Computed values

compound & space group & system & method & remark & result \\
\hline
OH-terminated amorphous HfO$_{2}$ (6.7 OH nm⁻²) & - & reaction O-H* + Hf(OtBu)4 → O-Hf(OtBu)3* + tBuOH (Hf(OtBu)4 = tetrakis(tert-butoxo)hafnium) at a full inhibitor layer of aniline (bound by aniline + OH* → C6H6N* + H2O; 4.2 per nm²), simulation cell cross-section 1.19 nm² & rev-vdW-DF2//r²SCAN+rVV10 & not checked against measurements; a surface atom is drawn up, over an unknown barrier; one patch of a glass that a learned potential made & reaction energy (from the separated reactants to the adsorbed products) 1.31 eV \\
OH-covered wurtzite CoO(0001) (5.7 bridging OH/nm²) as a model for the native oxide on Co & - & reaction [C2H3O2]* + MoO2Cl2 → Cl* + [C2H3O2]MoO2Cl* at a full inhibitor layer of acetic acid (bound by AcOH + OH* → C2H3O2* + H2O; 5.7 per nm²), simulation cell cross-section 1.40 nm² & r²SCAN+rVV10 & not checked against measurements; from a constrained structure, not a true saddle & transition-state energy (relative to the separated reactants) -0.67 eV \\
amorphous InGaZnO4 of low density (5.53 g/cm³) & - & O atom (bonded to 1 In and 2 Zn; 3.46 Å from the defect) at an O vacancy holding one H (charge +1; as H on metal; the missing O was bonded to 1 In and 2 Zn; nearest metals Zn at 1.5 Å, Zn at 1.6 Å, In at 2.5 Å, Ga at 2.9 Å and Zn at 3.4 Å) & DFT (r2SCAN) & such values missed their lab check; a learned potential made the glass & quadrupole coupling C_Q of ¹⁷O 5.26 MHz; field-gradient asymmetry η 0.71 \\
reaction PO(OH)$_{2}$⁺(g) → P(OH)$_{2}$(g) + O⁺(g) & - & - & ωB97M-V//ωB97X-D3(BJ) & not checked against measurements & dissociation energy at 0 K 11.11 eV \\
NbRh & Pmma & r2SCAN structure, axes b < c < a & PBEsol + Boltzmann transport with a constant mean free path & the same calculation in r2SCAN missed its lab check & apparent carrier density from the size of the mean Hall coefficient at 295 K 6.04 ×10²² cm⁻³; Hall mobility at 295 K per nm of mean free path 1.29 cm²/(V s) \\
gas-phase reaction ZnCl(NEtMe) → ZnCl + NEtMe & - & - & r²SCAN-D4//PBE0-D3(BJ) & not checked against measurements & bond dissociation enthalpy at 298 K 262.6 kJ/mol \\
decomposition of surface-bound CO$_{2}$ to surface-bound CO and O on Mo(110) already carrying 6.2 O adatoms per nm² & - & cell cross-section 1.12 nm^2 & rev-vdW-DF2 & the layer rearranges into a higher form than its reference, and a lower one may exist & C-O distance in the transition state (breaking bond) 1.62 Å; magnitude of the transition state's imaginary frequency (rigid slab) 329 cm-1; net Bader charge on the adsorbate in the transition state -1.37 e; zero-point correction to the forward barrier -0.06 eV \\
amorphous MoO3 with 4.1 OH per nm² (a model of molybdenum's native oxide) & - & reaction O-H* + HfCl4 → O-HfCl3* + HCl at a full inhibitor layer of butylphosphonic acid (bound by BuPO3H2 + OH* → PC4H10O3* + H2O; 3.4 per nm²), less one molecule per cell,, 1.46 nm² cell & rev-vdW-DF2//r²SCAN+rVV10 & not checked against measurements; a structure isn't fully relaxed; one patch of a glass that a learned potential made; the reference layer relaxed to a lower form & reaction energy (from the separated reactants to the separated products) -0.94 eV \\
AlMe2Cl adsorbed on bare Si(111), with adatoms and rest atoms (2×2) & - & associative (non-dissociative) adsorption at 0.65 nm⁻² & r²SCAN+rVV10 & partly dissociated, with a bond stretched by over 18%; at best metastable, as a reacted form is lower in r2SCAN+rVV10 & net Bader charge on the adsorbate -0.06 e; vacuum level shift on adsorption 0.02 eV \\
low quartz (SiO$_{2}$) & - & As$_{Si}$, total magnetization (μB): 1 for q = 0, 0 for q = -1 & DD-r²SCAN & one charge is never the lowest (negative U) & transition level above valence band (0/-1) 6.19 eV; transition level below conduction band (0/-1) 4.39 eV \\
gaseous [AlCl2(NEtMe)]2 & - & - & PBE0-D3(BJ) & - & Al-Cl distance (centre to ligand) 2.109 Å; shortest Al-N distance (centre to ligand) 1.941 Å; longest Al-N distance (centre to ligand) 1.944 Å; intrinsic atomic orbital charge on the central Al 1.01 e; Bader charge on the central Al 2.44 e; distance between the two central atoms 2.722 Å \\
gas-phase dissociation P(tBu)Cl2⁺ → PCl2 + tBu⁺ & - & - & ωB97M-V//ωB97X-D3(BJ) & not checked against measurements & dissociation energy at 0 K 0.71 eV \\
amorphous InZnO_x (In/Zn = 5/1) & - & O atom (bonded to 3 In and 1 Zn at 2.03 to 2.22 Å), non-defective cell, melt-quench realization 1 & LAK on r²SCAN geometries & such values missed their lab check; a learned potential made the glass & quadrupole coupling C_Q of ¹⁷O 1.51 MHz \\
a-HfO$_{2}$/a-InGaZn$_{4}$O$_{7}$ stack & - & mean line of the regular O atoms inside the amorphous HfO2 in a stack & HSE06 ΔSCF & one small model of the interface; includes this model's interface dipole & core-level O 1s binding energy (from the valence band maximum of amorphous InGaZn4O7, calibrated to one measured line) 527.33 eV \\
TaC & Fm$\bar{3}$m, No. 225 & vacancy-assisted Zn migration, occupying the C lattice site, associated with a missing C atom & PBEsol on r²SCAN geometries & the same calculation in r2SCAN missed its lab check & activation energy of diffusion at a fixed vacancy concentration 3.06 eV \\
fluorinated α-Al$_{2}$O$_{3}$(0001) with 10.2 F/nm² & - & reaction Al* + 3 F* + 2 Sn(acac)2(g) → Al vacancy + AlF(acac)2(g) + 2 SnF(acac)(g) at a top Al atom (originally bonded to 3 F and 3 O), restructured surface, 1.37 nm² supercell & rev-vdW-DF2//r²SCAN+rVV10 & r2SCAN+rVV10 missed its lab check on which materials etch; the starting site has a lower form; the surface has many rebuilt forms, and lower ones may exist & overall reaction energy per atom removed 2.64 eV \\
t-ZrO$_{2}$ (101) slab in vacuum (P42/nmc, 8 cation layers) & - & Miller indices referred to a 3.6 × 3.6 × 5.2 Å cell, clean surface & r²SCAN+rVV10 & not checked against measurements & surface energy (mean of both faces) 1.46 J/m²; energy relative to the bulk monoclinic (P21/c) phase 320.3 meV per cation; energy of the crystal that it was cut from relative to the bulk monoclinic (P21/c) phase 60.9 meV per cation; magnitude of the difference between its faces' vacuum levels 0.00 eV \\
cation-codoped polar orthorhombic ZrO$_{2}$ containing Al (12.5% of cation sites) and Nb (12.5% of cation sites) & - & zero external stress, one Zr$_{24}$Al$_{4}$Nb$_{4}$O$_{64}$ SQS supercell, one domain, index 1 for the long axis and 3 for the polar axis, pointing along P relative to fluorite & DFT (PBEsol) & not checked against measurements & elastic constant C44 66 GPa; elastic constant C55 47 GPa; elastic constant C66 85 GPa \\
gaseous HfCl4 & - & 10 Pa in N$_{2}$ diluent (100 Pa) & unimolecular rate theory on ωB97M-V//PBE0-D3(BJ) & this method missed its lab check on main-group rates & log10 of an upper bound on the total one-step unimolecular decomposition rate in s⁻¹ (100 °C) -53.1; log10 of an upper bound on the total one-step unimolecular decomposition rate in s⁻¹ (200 °C) -38.3; log10 of an upper bound on the total one-step unimolecular decomposition rate in s⁻¹ (300 °C) -28.7; log10 of an upper bound on the total one-step unimolecular decomposition rate in s⁻¹ (400 °C) -22.1 \\
beta-SiC & - & (V$_{C}$ + N$_{C}$) complex, 3C polytype, charge 0, spin 1/2, about Cs symmetry, nucleus: Si with 2 C at 2.01 to 2.02 Å and 3 Si at 2.37 to 2.64 Å, 2.63 Å from the atom with the most spin & PBEsol on HSE06 geometries & the isotropic part lacks core polarization & isotropic ²⁹Si hyperfine coupling a 29.0 MHz; axial ²⁹Si hyperfine coupling b (A∥ = a + 2b) -5.55 MHz \\
gas-phase negative ion formation via e⁻ + WOF → WF⁻ + O & - & - & PBE0-D3(BJ)//ωB97X-D3(BJ) & not checked against measurements & thermochemical threshold energy at 0 K 6.50 eV \\
(10$\bar{1}$4) facet of CoCl$_{2}$ & - & top Co atom (originally bonded to 5 Cl) carrying 1 NMe3, 1.49 nm^2 surface supercell & r²SCAN+rVV10 & - & Bader charge of the Co atom 1.23 e; total Bader charge of the ligands 0.13 e; outward displacement of the Co atom 0.48 Å; length of the Co atom's shortest bond to the surface 2.39 Å; number of the Co atom's remaining bonds to the surface 5 \\
Pt(111) (clean surface) & - & (benzene)(1,3-cyclohexadiene)ruthenium adsorbed, simulation cell cross-section 1.07 nm² & RPBE//r²SCAN+rVV10 & not checked against measurements; a lower, reacted state exists; its electronic state is in doubt & molecular adsorption energy (negative if bound) 0.35 eV \\
CH$_{3}$NHCH on Si-terminated CoSi$_{2}$(111) & - & - & rev-vdW-DF2 & this method missed its lab check & formation energy (against CH4(g), NH3(g) and H2(g)) 1.86 eV \\